DFT results

| compound | system | method | remark | E(initial) w.r.t. isolated passivated site (q = 0) + gas-phase HF [eV] | saddle-point energy measured from the neutral passivated site and a gas-phase HF molecule at infinite separation [eV] | total-energy change from separated reactants to separated products [eV] |
|---|---|---|---|---|---|---|
| •Si≡O3 defect near the interface of SiO2 on Si-strained Si0.75Ge0.25(110) | 4.3 Å into the amorphous SiO2 from interface 2, total charge 0, reaction: Si-H + HF → Si-F + H2 | hybrid DFT (HSE06) | one path at one site in one model; not checked against measurements | -0.18 | 1.53 | -1.24 |